Computed values

Calculations on a neutral Zn-on-Pt antisite (site 3 of 4) in Pt9ZnSn2 (P4/mmm) (24-atom cell) with HSE06 yield a density of states within about 0.4 eV of the Fermi energy of 0.352 states/eV per atom.
With r2SCAN+SOC, we obtain for a substitutional As impurity at the Sb site (As$_\text{Sb}$) (site 1 of 3) in Sr$_2$Ni$_3$AuSb$_4$ (C222, No. 21) (1 in 12) a density of states within about 0.4 eV of the Fermi energy of 0.484 states/eV per atom.
Calculations on La$_6$NiSn$_2$ (P31m, No. 157) with HSE06 (remark: doubtful: the cell's symmetry or starting geometry may have kept it from a lower structure) yield a density of states within about 0.4 eV of the Fermi energy of 0.919 states/eV per atom.
With LDA, we obtain for a neutral La-on-Ca antisite defect (La$_\text{Ca}$) in CaLa$_4$Te$_5$ (I4/mmm, No. 139) (50-atom cell) a density of states within about 0.4 eV of the Fermi energy of 0.507 states/eV per atom.
Calculations on a neutral Sc vacancy defect (Vac$_\text{Sc}$) (site 1 of 3) in Sc$_5$Sb$_4$Bi (Immm, No. 71) (30-atom cell) with LDA yield a density of states within about 0.4 eV of the Fermi energy of 0.369 states/eV per atom.
With PBEsol, we obtain for Mo substituting for V in Nb2VRh (P42/mmc) (1 in 8) a density of states within about 0.4 eV of the Fermi energy of 1.035 states/eV per atom.
Calculations on a neutral N interstitial defect (N$_\text{i}$) in La$_2$Ag$_2$SiSn (P3m1, No. 156) (24-atom cell) with TM yield a density of states within about 0.4 eV of the Fermi energy of 0.356 states/eV per atom.
Calculations on Y substituting for U in URu2Si2 (C2/m) (1 in 6) with PBEsol yield a density of states within about 0.4 eV of the Fermi energy of 1.098 states/eV per atom, a spin polarization P close to the Fermi level of 9.60 %, a total magnetization of the cell of 1.788 μ_B and a maximum local spin moment of 1.647 μ_B.
Calculations on a neutral Sr vacancy defect (Vac$_\text{Sr}$) (4-fold site) in Sr$_5$Au$_2$Ga (Fmmm, No. 69) (32-atom cell) with HISS yield a density of states within about 0.4 eV of the Fermi energy of 0.569 states/eV per atom.
With SOGGA, we obtain for a substitutional Pt impurity at the Ni site (Pt$_\text{Ni}$) (8-fold site) in YbNi$_5$ (P6/mmm, No. 191) (1 in 30) (remark: 4f moments left out) a density of states within about 0.4 eV of the Fermi energy of 1.449 states/eV per atom, a spin polarization P close to the Fermi level of -33.26 %, a total magnetization of the cell of 11.55 μ_B and a maximum local spin moment of 0.462 μ_B.
With HSE06, we obtain for Cs$_3$KHf$_4$Te$_8$ (R3m, No. 160) a density of states within about 0.4 eV of the Fermi energy of 0.404 states/eV per atom and a ΔH$_{mix}$ relative to KHfTe$_2$ (R3m) and CsHfTe$_2$ (R3m) of 6.961 meV per atom.
With PBEsol, we obtain for a neutral Ni-on-Cr antisite defect (Ni$_\text{Cr}$) in CrNi$_3$ (P6$_3$/mmc, No. 194) (24-atom cell) a density of states within about 0.4 eV of the Fermi energy of 1.405 states/eV per atom, a spin polarization P close to the Fermi level of 5.15 %, a total magnetization of the cell of 3.562 μ_B and a maximum local spin moment of 1.505 μ_B.
Calculations on Al substituting for In in PdNi4In (F-43m) (1 in 4) with HSE06 yield a density of states within about 0.4 eV of the Fermi energy of 0.579 states/eV per atom.
Calculations on Cu$_2$ReCo$_3$Si$_3$ (Amm2, No. 38) with SCAN+rVV10 yield a density of states within about 0.4 eV of the Fermi energy of 0.541 states/eV per atom.
With HSE12s, we obtain for a substitutional Ag impurity at the Nb site (Ag$_\text{Nb}$) in L10 NbIr (1 in 16) a density of states within about 0.4 eV of the Fermi energy of 0.642 states/eV per atom.
With r2SCAN+SOC, we obtain for a neutral Au vacancy defect (Vac$_\text{Au}$) (site 2 of 2) in YPtAu$_2$ (I$\bar{4}$m2, No. 119) (36-atom cell) a density of states within about 0.4 eV of the Fermi energy of 0.342 states/eV per atom.